First-principles data

| formula | space group | system | theory | remark | vertical absorption energy for exciting a valence band electron to the defect at charge +1 [eV] |
|---|---|---|---|---|---|
| monoclinic hafnium dioxide | P21/c | F at an interstitial site, total magnetic moment 2 μB for q = +1 and 1 μB for q = 0, metastable configuration at q = +1 | HISS | the same atoms are lower as another defect; the host also self-traps holes; such values missed their lab check | 2.26 |